DFT results

GFN1-xTB (tight binding) run on Al3GaP2AsSb (Pmm2) finished: bulk modulus B = 70 GPa
HSE06 run on CdB2ZrS3O3 (#1) finished: bulk modulus B = 35 GPa
SevenNet-0 (machine-learned potential) run on K2ScH5 (P4/mmm) finished: bulk modulus B = 14 GPa
PBEsol run on K2SnZn2Te4 (#12) finished: bulk modulus B = 23 GPa
PBEsol run on BaScTe2F (#123) finished: bulk modulus B = 55 GPa
EAM (force field) run on TiMo2Al (#216) finished: bulk modulus B = 137 GPa
HSE06 run on Ca2Cu3 (P-3m1) finished: bulk modulus B = 33 GPa
HSE06+D3(BJ) run on Hg2SbI2 (#2) finished: bulk modulus B = 17 GPa
PET-OMat-S (machine-learned potential) run on HfTiSi (#69) finished: bulk modulus B = 135 GPa
SevenNet-0 (machine-learned potential) run on Sn2CSi5 (#111) finished: bulk modulus B = 75 GPa
PET-OMat-S (machine-learned potential) run on Y3CoZn2 (#123) finished: bulk modulus B = 64 GPa
PET-OMat-S (machine-learned potential) run on YScAu2Ge2 (#156) finished: bulk modulus B = 95 GPa
PBEsol run on CdInAlSe4 (#82) finished: bulk modulus B = 32 GPa
PET-OMAD-S (machine-learned potential) run on Ag2AlBTe3Se (#1) finished: bulk modulus B = 56 GPa
MACE-MPA-0 (machine-learned potential) run on Sc4Au6CuAg (I4mm) finished: bulk modulus B = 116 GPa
PBEsol run on CuAgB2S4 (I-4) finished: bulk modulus B = 115 GPa
HSE06 run on NbMo2SiC4 (#156) finished: bulk modulus B = 229 GPa
MACE-MPA-0 (machine-learned potential) run on Sc3CoAl3Sn2 (P-62m) finished: bulk modulus B = 81 GPa
PBEsol run on CsGaAsH (#156) finished: bulk modulus B = 34 GPa
PBEsol run on Ti6AuTe2 (#189) finished: bulk modulus B = 131 GPa
BEEF-vdW run on Pt2CuLi (#225) finished: bulk modulus B = 134 GPa
PBEsol run on Sn3NO4F3 (#146) finished: bulk modulus B = 13 GPa
PET-OMat-S (machine-learned potential) run on Co4Ir2Ni3 (#12) finished: bulk modulus B = 146 GPa
PET-MAD-S 1.6 (machine-learned potential) run on W2MoAl (#40) finished: bulk modulus B = 213 GPa